| formula | symmetry | method | result |
|---|---|---|---|
| tetragonal Al1 Ge3 La2 Zn4 | P-4m2 | r2SCAN meta-GGA | wavelength at the reflectance minimum 410 nm; dip reflectivity R_dip 54 % |
| orthorhombic Cl2 F6 Os1 Rb1 | Pmmn | r2SCAN+rVV10 | electron effective mass along the b axis 3.5 m_e; m_e* along a 3.8 m_e |